DFT results

a-SiO2, one CO molecule; PBE0-D3(BJ) on r2SCAN+rVV10 geometries (remark: not checked against measurements; a learned potential made the glass); barrier to permeation (highest point of the easiest path through the glass, relative to the free gas, median over 5 cells): 0.78 eV; barrier to diffusion (highest point of the easiest path through the glass, relative to the lowest site, median over 5 cells): 1.08 eV
Ge-H bond scission by HF in Ge(GeH3)3-H (a Ge model cluster) in water, direct reaction in 1 M etchant without forming an adduct, 3 extra explicit solvent waters; PBE0-D3(BJ)/SMD//B3LYP-D4 (remark: this method missed its lab check; ωB97M-V's barriers for Ge and SiGe are far above those from measured etch rates); Gibbs energy barrier at 25 °C (largest rise from the reactants or any minimum reached first): 144.3 kJ/mol; log10 of the Eyring rate per bond in s⁻¹ (25 °C, 1 mol/L of etchant): -12.5
gas-phase ligand-exchange reaction Zn(C2H5)2 + BH3 → ZnH(C2H5) + BH2CH2CH3; PBE0-D3(BJ)//ωB97X-D3(BJ) (remark: not checked against measurements); reaction enthalpy at 298 K: -43.3 kJ/mol
amorphous InGaZnO4, O atom (bonded to 1 In and 3 Zn; 3.93 Å from the defect) at interstitial H (charge +1; as a hydroxyl; nearest metals Ga at 2.5 Å, Zn at 2.5 Å, Zn at 2.7 Å, Ga at 2.8 Å and Ga at 3.0 Å); HSE06 on r2SCAN geometries (remark: such values missed their lab check; a learned potential made the glass; includes a lasting rearrangement of the glass); quadrupole coupling C_Q of ¹⁷O: 3.35 MHz
hexagonal ruthenium metal (P63/mmc, No. 194), F interstitial migration, slowest diffusion direction, parallel to the (001) plane; r2SCAN + harmonic transition-state theory (remark: not checked against measurements; most of the impurity would be trapped at vacancies, so a measured diffusivity would be lower; reaching this path from the most stable site may cost more); log10 of the diffusivity in m²/s (100 °C): -19.3; log10 of the diffusivity in m²/s (400 °C): -13.5; log10 of the diffusivity in m²/s (800 °C): -10.9; activation energy of diffusion (Arrhenius slope at 400 °C): 0.96 eV; log10 of the diffusion prefactor D0 in m²/s (400 °C): -6.4
clean amorphous Al2O3 surface, reaction Al(CH3COO)* + CH3COOH(g) → Al(CH3COO)2* + H* (on O) at a top Al atom (originally bonded to 3 O), 1.11 nm² surface cell; HSE06-D3(BJ)//r2SCAN+rVV10 (remark: not checked against measurements; one patch of a glass that a learned potential made); reaction energy of the ligand's uptake: -2.76 eV
amorphous In-Ga-Zn oxide (In:Ga:Zn = 3:1:2), metal with a share of the trapped electrons at an O vacancy (charge 0); r²SCAN (remark: such values missed their lab check; a learned potential made the glass; some sites include a lasting rearrangement of the glass); size of the quadrupole coupling C_Q of ⁷¹Ga (mean over 5 sites where that is Ga): 13.3 MHz; size of the quadrupole coupling C_Q of ⁷¹Ga (lowest of 5 sites where that is Ga): 9.8 MHz; size of the quadrupole coupling C_Q of ⁷¹Ga (highest of 5 sites where that is Ga): 19.9 MHz; scatter (1σ) of the size of the quadrupole coupling C_Q of ⁷¹Ga (over 5 sites where that is Ga): 4.2 MHz
free pair of neutral oxygen and copper atoms, lowest state identified, atoms colliding head-on, vs. initial relative kinetic energy; scalar-relativistic r2SCAN (remark: not checked against measurements); distance of closest approach (at 1000 eV): 0.3861 Å; distance of closest approach (at 3000 eV): 0.2426 Å
otherwise H-covered Si(001)-2×1, with its top two layers of Ge, reaction Cl* + H* → HCl(g) (recombinative desorption) with one atom from each of two neighbouring top atoms that aren't dimerised (GeH-Cl and GeH-H), 2.36 nm² cell; HSE06-D3(BJ)//r2SCAN+rVV10 (remark: not checked against measurements); reaction energy (to the separated products): 0.52 eV
the gas-phase dissociative electron attachment e⁻ + ZrCl4(PH3) → ZrCl3(PH3)⁻ + Cl; PBE0-D3(BJ)//ωB97X-D3(BJ) (remark: not checked against measurements); thermochemical threshold energy at 0 K: 3.17 eV
the gas-phase reaction Zn(OtBu)2 + H2O → Zn(OH)(OtBu) + tBuOH; transition-state theory on PBE0-D3(BJ) (remark: not checked against measurements; the saddle lies below the separated products; the reactants first form a complex; the barrier from the reactants' complex may be much higher); log10 of the rate per molecule in s⁻¹ under 100 Pa of the co-reactant (200 °C): 4.7; log10 of the rate per molecule in s⁻¹ under 100 Pa of the co-reactant (300 °C): 4.2; log10 of the rate per molecule in s⁻¹ under 100 Pa of the co-reactant (400 °C): 3.8
Ge (Fd-3m) with Pb on 3.12% of the Ge sites (1.4×10²¹ cm⁻³), periodic array of neutral dopants, at the undoped r2SCAN lattice, no spin-orbit coupling, conduction band edge taken at L; r²SCAN (remark: not checked against measurements); shift on doping of the lowest level into which the conduction band edge splits: -0.007 eV; spectral weight of the lowest level into which the conduction band edge splits: 72 %; shift on doping of the second-lowest level into which the conduction band edge splits: 0.047 eV; spectral weight of the second-lowest level into which the conduction band edge splits: 24 %
baddeleyite-type hafnia, C_O-Si_Hf pair, charge +1, spin 1/2, on the O site with 4 Hf at a mean 2.20 Å, about C1 symmetry, nucleus: O with 3 Hf at 2.01 to 2.13 Å, 3.13 Å from the atom with the most spin; DD-PBE0 on HSE06 geometries (remark: this charge is never the stable one); isotropic ¹⁷O hyperfine coupling a: -3.47 MHz; axial ¹⁷O hyperfine coupling b (A∥ = a + 2b): -1.93 MHz; quadrupole coupling eQVzz/h of ¹⁷O: 0.62 MHz; net spin on the atom (in its Voronoi cell): 0.014 electrons
the gas-phase dissociation AsHPh⁻ → AsH⁻ + Ph; ωB97M-V//ωB97X-D3(BJ) (remark: not checked against measurements); dissociation energy at 0 K: 3.42 eV
an isolated pair of neutral Y and Os atoms, lowest electronic state found, spin-unrestricted; scalar-relativistic r2SCAN (remark: spin-contaminated, so the true ground state's may differ); net number of unpaired spins (0.35 Å apart): 1
HfF4(100) with a single HfF4 unit added, ligand transfer F* + Al(CH3)3 → CH3* + AlF(CH3)2, which hands CH3 to the added Hf atom (originally bonded to 6 F), 1.52 nm² surface cell; RPBE//r2SCAN+rVV10 (remark: not checked against measurements); adsorption energy before reaction (negative if bound): -0.42 eV; reaction energy (from the separated reactants to the separated products): 0.30 eV; reaction energy (from the separated reactants to the adsorbed products, before desorption): -0.97 eV; desorption energy of the gaseous product: 1.27 eV